We ran r²SCAN with HSE06 band edges on the Oᵢ defect in lanthanum disilicate (C2/m) (growth conditions giving the lowest defect formation energy) and found that its midgap formation energy is 1.67 eV.